InGaZnO4 with an amorphous structure, Ga atom (bonded to 5 O; 2.89 Å from the defect) at interstitial H (charge +1; as a hydroxyl; nearest metals Zn at 2.3 Å, Zn at 2.3 Å, Zn at 2.5 Å, In at 2.6 Å and Ga at 2.9 Å) by HSE06 on r2SCAN geometries (remark: such values missed their lab check; a learned potential made the glass) => ⁷¹Ga C_Q 18.3 MHz